Calculated properties

When LaLiIn5 (P4/mmm) is calculated with DFT-PBEsol, the elastic stiffness constant C$_{33}$ is 98.07 GPa, the elastic stiffness constant C$_{44}$ is 25.16 GPa, the Poisson's ratio from the Hill-averaged bulk and shear moduli is 0.257, the longitudinal wave velocity of the polycrystalline aggregate is 3.534 km s⁻¹, the shear sound speed (polycrystalline) is 2.022 km s⁻¹ and the θ$_D$ from elastic constants is 230.3 K. When Cd6TeS5 (P31m) is calculated with DFT-r2SCAN, the elastic stiffness constant C$_{33}$ is 89.67 GPa, the elastic stiffness constant C$_{44}$ is 13.93 GPa, the Poisson's ratio from the Hill-averaged bulk and shear moduli is 0.369, the longitudinal wave velocity of the polycrystalline aggregate is 3.976 km s⁻¹, the shear sound speed (polycrystalline) is 1.810 km s⁻¹ and the θ$_D$ from elastic constants is 202.7 K. When K$_2$AgAuTe$_2$ (#187) is calculated with DFT-PBEsol, the elastic stiffness constant C$_{33}$ is 25.49 GPa, the elastic stiffness constant C$_{44}$ is 10.97 GPa, the Poisson's ratio from the Hill-averaged bulk and shear moduli is 0.277, the longitudinal wave velocity of the polycrystalline aggregate is 2.964 km s⁻¹, the shear sound speed (polycrystalline) is 1.647 km s⁻¹ and the θ$_D$ from elastic constants is 174.3 K. When Al$_2$B$_2$P$_3$As (#156) is calculated with DFT-HSE06, the elastic stiffness constant C$_{33}$ is 309.4 GPa, the elastic stiffness constant C$_{44}$ is 48.65 GPa, the Poisson's ratio from the Hill-averaged bulk and shear moduli is 0.235, the empirical Vickers hardness estimate is 10.52 GPa, the longitudinal wave velocity of the polycrystalline aggregate is 8.062 km s⁻¹ and the shear sound speed (polycrystalline) is 4.746 km s⁻¹. When SrPdSn$_3$ (#107) is calculated with HSE12, the elastic stiffness constant C$_{33}$ is 88.73 GPa, the elastic stiffness constant C$_{44}$ is 26.55 GPa, the Poisson's ratio from the Hill-averaged bulk and shear moduli is 0.328, the longitudinal wave velocity of the polycrystalline aggregate is 3.742 km s⁻¹, the shear sound speed (polycrystalline) is 1.893 km s⁻¹ and the θ$_D$ from elastic constants is 213.0 K. We ran rev-vdW-DF2 on trigonal ordered ReS0.5Se1.5 (P3m1, No. 156) (remark: doubtful: it relaxed to a cell whose proportions differ from the given one's by over 8%) and found that its elastic stiffness constant C$_{33}$ is 60.34 GPa, its elastic stiffness constant C$_{44}$ is 16.69 GPa and its Poisson's ratio from the Hill-averaged bulk and shear moduli is 0.264. We ran DFT-HSE06 on RbLaSe$_2$ (#166) (on the lattice of RbLaS2) and found that its elastic stiffness constant C$_{33}$ is 77.02 GPa, its elastic stiffness constant C$_{44}$ is 32.80 GPa, its Poisson's ratio from the Hill-averaged bulk and shear moduli is 0.299, its longitudinal wave velocity of the polycrystalline aggregate is 4.133 km s⁻¹, its shear sound speed (polycrystalline) is 2.214 km s⁻¹ and its θ$_D$ from elastic constants is 235.0 K. We ran DFT-r2SCAN on Ti$_3$Fe$_2$Pd (#123) and found that its elastic stiffness constant C$_{33}$ is 297.3 GPa, its elastic stiffness constant C$_{44}$ is 68.46 GPa, its Poisson's ratio from the Hill-averaged bulk and shear moduli is 0.314, its longitudinal wave velocity of the polycrystalline aggregate is 6.354 km s⁻¹, its shear sound speed (polycrystalline) is 3.306 km s⁻¹ and its θ$_D$ from elastic constants is 460.7 K. When ZrNb$_2$N (#129) is calculated with DFT-PBEsol, the elastic stiffness constant C$_{33}$ is 339.1 GPa, the elastic stiffness constant C$_{44}$ is 56.45 GPa, the Poisson's ratio from the Hill-averaged bulk and shear moduli is 0.343, the longitudinal wave velocity of the polycrystalline aggregate is 6.114 km s⁻¹, the shear sound speed (polycrystalline) is 2.993 km s⁻¹ and the θ$_D$ from elastic constants is 405.8 K. When Ti4AlC2O (P-6m2) is calculated with DFT-r2SCAN, the elastic stiffness constant C$_{33}$ is 361.6 GPa, the elastic stiffness constant C$_{44}$ is 126.3 GPa, the Poisson's ratio from the Hill-averaged bulk and shear moduli is 0.194, the longitudinal wave velocity of the polycrystalline aggregate is 9.031 km s⁻¹, the shear sound speed (polycrystalline) is 5.568 km s⁻¹ and the θ$_D$ from elastic constants is 802.0 K. When KTlZn$_2$P$_2$ (#164) (on the lattice of RbTlZn2P2) is calculated with DFT-r2SCAN, the elastic stiffness constant C$_{33}$ is 48.36 GPa, the elastic stiffness constant C$_{44}$ is 15.50 GPa, the Poisson's ratio from the Hill-averaged bulk and shear moduli is 0.224, the longitudinal wave velocity of the polycrystalline aggregate is 3.901 km s⁻¹, the shear sound speed (polycrystalline) is 2.326 km s⁻¹ and the θ$_D$ from elastic constants is 262.9 K. When Sc$_6$UO$_{12}$ (#148) is calculated with PBEsol+U, the elastic stiffness constant C$_{33}$ is 282.4 GPa, the elastic stiffness constant C$_{44}$ is 80.87 GPa, the Poisson's ratio from the Hill-averaged bulk and shear moduli is 0.320, the longitudinal wave velocity of the polycrystalline aggregate is 7.028 km s⁻¹, the shear sound speed (polycrystalline) is 3.613 km s⁻¹ and the θ$_D$ from elastic constants is 530.0 K. When CaCo$_2$Si$_2$ (#139) is calculated with DFT-PBEsol, the elastic stiffness constant C$_{33}$ is 188.7 GPa, the elastic stiffness constant C$_{44}$ is 92.38 GPa, the Poisson's ratio from the Hill-averaged bulk and shear moduli is 0.217, the longitudinal wave velocity of the polycrystalline aggregate is 6.994 km s⁻¹, the shear sound speed (polycrystalline) is 4.204 km s⁻¹ and the θ$_D$ from elastic constants is 567.7 K. We ran DFT-PBEsol on KNaPo (#129) and found that its elastic stiffness constant C$_{33}$ is 26.63 GPa, its elastic stiffness constant C$_{44}$ is 8.48 GPa, its median energy of optical transitions is 4.021 eV, its Poisson's ratio from the Hill-averaged bulk and shear moduli is 0.268, its longitudinal wave velocity of the polycrystalline aggregate is 2.625 km s⁻¹ and its shear sound speed (polycrystalline) is 1.478 km s⁻¹. When Au6NiBi (P4/mmm) is calculated with HSE03, the elastic stiffness constant C$_{33}$ is 131.2 GPa, the elastic stiffness constant C$_{44}$ is 14.83 GPa, the Poisson's ratio from the Hill-averaged bulk and shear moduli is 0.446, the longitudinal wave velocity of the polycrystalline aggregate is 2.900 km s⁻¹, the shear sound speed (polycrystalline) is 0.904 km s⁻¹ and the θ$_D$ from elastic constants is 116.6 K. We ran HISS on Mg$_4$LaIn$_3$ (#123) and found that its elastic stiffness constant C$_{33}$ is 79.01 GPa, its elastic stiffness constant C$_{44}$ is 30.10 GPa, its Poisson's ratio from the Hill-averaged bulk and shear moduli is 0.251, its longitudinal wave velocity of the polycrystalline aggregate is 4.281 km s⁻¹, its shear sound speed (polycrystalline) is 2.469 km s⁻¹ and its θ$_D$ from elastic constants is 274.1 K.